DFT results

cubic BAs (space group F-43m), Si at the As position adjacent to H at an interstitial site, charge 0, Cs symmetry, local vibrational mode: the highest of 9, mainly a stretch of B-H / RPBE at r2SCAN's lattice (remark: rough, as the stretch pulls hard on its neighbours) / harmonic wavenumber for a supercell of 64 lattice sites with single-k-point sampling 2537 cm-1
corundum (Al<sub>2</sub>O<sub>3</sub>), Tc at the Al position, charge 0, spin 1, about C1 symmetry, nucleus: Al with 6 O at 1.83 to 1.98 Å, 3.27 Å from the atom with the most spin / r2SCAN on HSE06 geometries / ²⁷Al nuclear quadrupole coupling constant (NQCC) 2.28 MHz / Voronoi atomic spin population ρ 0.004 electrons